First-principles data

Q: What does RPBE on rescaled PBEsol geometries give for adsorbed atomic B on the (111) surface of Cu [Fm-3m] (unreconstructed, with the A step (close-packed, with a square microfacet), on the vicinal (557) surface with terraces 12.4 Å wide, one B per 7.6 Å of step, with B in the terrace's middle, in an fcc hollow, bonded to 3 Cu of the terrace) (remark: not checked against measurements)?
A: The relative energy ΔE with respect to the most favorable terrace site is 0.04 eV.